First-principles data

[r²SCAN] CdAlSbS (Pca21): formation energy = -0.57 eV per atom